{"compound": "T1-phase sodium metaniobate", "method": "SevenNet-0 (machine-learned potential)", "relative energy E_rel (reference: Pm-3m structure) [meV atom⁻¹]": -18.60}
{"compound": "Sb", "space_group": "Im-3m", "method": "PBEsol+D3(BJ)", "remark": "doubtful: it includes the strain energy of another functional's geometry", "relative energy E_rel (reference: Pm-3m structure) [meV atom⁻¹]": 113.5}
{"compound": "cubic PbHfO3", "space_group": "Pm-3m", "system": "started as Pmmm", "method": "rSCAN", "relative energy E_rel (reference: Pm-3m structure) [meV atom⁻¹]": 0.00}
{"compound": "orthorhombic strontium tin oxide", "space_group": "Pnma", "method": "WC", "remark": "doubtful: it includes the strain energy of another functional's geometry", "relative energy E_rel (reference: Pm-3m structure) [meV atom⁻¹]": -57.41}
{"compound": "PbZrO3", "space_group": "P4mm", "method": "PBEsol", "remark": "doubtful: it includes the strain energy of another functional's geometry", "relative energy E_rel (reference: Pm-3m structure) [meV atom⁻¹]": -37.92}
{"compound": "cubic perovskite lead(II) titanate", "system": "starting symmetry: Pmmm", "method": "PBE", "remark": "doubtful: it includes the strain energy of another functional's geometry", "relative energy E_rel (reference: Pm-3m structure) [meV atom⁻¹]": -0.05}
{"compound": "barium metatitanate", "space_group": "Amm2", "method": "PBE", "relative energy E_rel (reference: Pm-3m structure) [meV atom⁻¹]": -12.89}
{"compound": "cubic barium zirconium oxide", "space_group": "Pm-3m", "system": "initialized in the P4mm phase", "method": "rigid-ion Morse (force field)", "relative energy E_rel (reference: Pm-3m structure) [meV atom⁻¹]": 0.00}
{"compound": "strontium zirconium trioxide", "space_group": "Amm2", "method": "rigid-ion Morse (force field)", "relative energy E_rel (reference: Pm-3m structure) [meV atom⁻¹]": 0.00}